Calculated properties

SevenNet-0+D3(BJ) (machine-learned potential) predicts that InAlO₃ in No. 8 has a ΔHf of -2.25 eV per atom.

PBE predicts that Ge₂SnN₄ in No. 6 has a cell volume per atom of 14.2 Å³ per atom.

PBE+D3(BJ) predicts that a sheet of NbSSe in R3m (1 layer) (remark: doubtful) has an E_vac − EF of 5.60 eV.

AM05 gives the V_Mo⁰ defect in a sheet of MoS₂ (36-atom cell) an electron affinity (EA) of 5.41 eV.

LDA predicts that the V_N⁰ defect (next to 1 In, 3 Sc and 2 Y) in YSc₂InN₄ in No. 119 (32-atom cell, from the pure elements) (remark: doubtful: it includes the strain energy of another functional's geometry) has a formation energy of 3.84 eV.

LDA predicts that the (010) surface of TiTaW2 in Cmm2 (4.5 Å film) has a surface energy per unit area of 2.97 J/m^2.

r2SCAN predicts that Ta₂NbW₃C₅ in No. 1 has an average bond length from Ta to its 5 closest atoms of 2.189 Å.

PBE+D3(BJ) gives I substituting for Se (site 1 of 3) in Ga4Se3S in P3m1 (1 in 12) (remark: doubtful: the moment doesn't fit the electron count, so bands are partly filled on this k-mesh) a net spin magnetisation per cell of 0.688 Bohr magnetons and a maximum local spin moment of 0.034 Bohr magnetons.